Simulation summary

TiBiS2 (titanium bismuth sulfide) in P-6m2; r2SCAN meta-GGA; mean atomic volume 21.9 Å3/atom